β-gallium oxide, vacancy-C pair (V_{O}–C_{O}), at O sites with 4 Ga neighbors (average 2.01 Å) and 3 Ga neighbors (average 1.87 Å), spin moment 1 μB in the +3 charge state and 0 μB in the +2 charge state by DD-r2SCAN (remark: one charge is never the lowest (negative U); the pair isn't bound at some charges; the host also self-traps holes; such barriers missed their lab check, and real ones can be far lower) → Marcus activation energy for hole capture by the defect in charge state +2 0.07 eV
diamond cubic Si [Fd-3m], Al on Si's site next to Se on Si's site, net spin 0 μB at charge +1 and 1 μB at charge 0 by r2SCAN (remark: such barriers missed their lab check, and real ones can be far lower) → Marcus barrier for electron capture in charge state +1 0.13 eV, classical barrier for hole capture at charge state 0 (configuration-coordinate diagram) 1.60 eV, Marcus activation energy for hole capture by the defect in charge state 0 1.95 eV
wurtzite GaN [P63mc], S on N's site next to a vacancy of Ga, net spin 2 μB at charge 0 and 1 μB at charge -1 by HSE06 (remark: such barriers missed their lab check, and real ones can be far lower) → Marcus barrier for electron capture in charge state 0 0.50 eV, Marcus activation energy for hole capture by the defect in charge state -1 0.34 eV
monoclinic zirconia [P21/c], Ni dopant on a Zr site (Ni_{Zr}), spin state with total moment 1 μB for defect charge -1 and 2 μB for defect charge -2 by HSE06 (remark: the host also self-traps holes; such barriers missed their lab check, and real ones can be far lower) → Marcus activation energy for hole capture by the defect in charge state -2 0.01 eV